| crystal | symmetry | system | method | electron effective mass m* [m_e] |
|---|---|---|---|---|
| rhombohedral Ag3AsSe3 | R3c | under biaxial strain of +0.75% in the (0001) plane | mBJ | 0.47 |
| Sr3Al2O6 | I4/mmm | -2.4% biaxial strain in the (100) plane | LDA | 0.57 |